Simulation summary

orthorhombic Cd6SSe2Te3 in Pmm2 | r²SCAN | hole mass (harmonic mean over directions): 0.228 m_e | shear modulus (Hill average): 14.69 GPa | Young's modulus (Hill average): 39.86 GPa | Poisson's ratio (Hill average): 0.357 | longitudinal speed of sound in a polycrystal: 3.460 km/s
monoclinic sodium hydrogen selenide in P2_1/m | GGA-PBEsol | hole mass (harmonic mean over directions): 0.566 m_e